| Compound | Space group | Method | Mean atomic volume [Å³ per atom] |
|---|---|---|---|
| HfCu4Al | F-43m | DFT-LDA | 13 |